Y4Al2O9 (P21/c) / r²SCAN / density: 4.51 g cm⁻³ / energy above the convex hull of competing phases: 20 meV atom⁻¹ / cohesive energy: 6.98 eV atom⁻¹; vs observed: density 4.497 g/cm³ (ceramic, 99.5% dense, spark plasma sintered at 1800 C, Archimedes)
Mg₁₆Hf₇TcO₃₂ (C2/m) / r²SCAN / density: 5.26 g cm⁻³ / energy above the convex hull of competing phases: 92 meV atom⁻¹ / cohesive energy: 6.14 eV atom⁻¹
Pt₂Te (P6₃/mmc) / r²SCAN / density: 14.65 g cm⁻³ / energy above the convex hull of competing phases: 65 meV atom⁻¹ / cohesive energy: 4.73 eV atom⁻¹ / N(E_F): 0.50 per eV per atom
ZrMoN₂ (P6̄m2) / r²SCAN / density: 8.03 g cm⁻³ / cohesive energy: 6.26 eV atom⁻¹ / N(E_F): 0.176 per eV per atom